r²SCAN+rVV10 gives BuNH2 adsorbed on hydroxylated monoclinic ZrO2(-111), with 4.5 bridging OH per nm² (adsorbed without dissociation, 0.75/nm²) (remark: a bond of the surface opens) a shortest N(adsorbate)-Zr(surface) bond length of 2.40 Å, a shortest H-bond distance r(H···O), adsorbate N-H donor of 1.89 Å, a largest change in C-N bond length on adsorption of 0.017 Å and a largest change in N-H bond length on adsorption of 0.017 Å.